a-InGaZnO4 (cooling rate 270 K/ps), O atom (bonded to 2 In, 1 Ga and 1 Zn; 3.43 Å from the defect) at an O vacancy (charge +2; the missing O was bonded to 3 In and 1 Ga; nearest metals In at 2.0 Å, In at 2.2 Å, Ga at 2.8 Å, In at 2.8 Å and In at 3.5 Å) | DFT-r2SCAN (remark: such values missed their lab check; a learned potential made the glass; the structure isn't a minimum in HSE06; includes a lasting rearrangement of the glass) | quadrupole coupling C_Q of ¹⁷O: 4.01 MHz | field-gradient asymmetry η: 0.80